Q: What does PET-OMAD-S (machine-learned potential) give for Ge incorporated on the In sublattice (site 2 of 2) in monoclinic AlGa₃In₂N₆ in Cm, No. 8 (1 in 6)?
A: The substitution energy is -0.69 eV.

Task: estimate the DFT-PBE result for neutral antisite P on the Au sublattice (next to 2 As and 1 P) in orthorhombic AsAu₄Bi₂PSr₄ in Imm2, No. 44 (24-atom cell).
Answer: calculated gap between filled and empty levels 0.000 eV

Q: What does DFT (r2SCAN) give for monoclinic Ge₂S₅Sb₂ in Cm, No. 8?
A: The mean distance from Sb to its 6 nearest neighbours is 2.770 Å.

Q: What does DFT-PBEsol give for the neutral Mg vacancy (site 2 of 3) in modified spinel magnesium orthosilicate (28-atom cell, from the pure elements)?
A: The defect formation energy is 8.90 eV.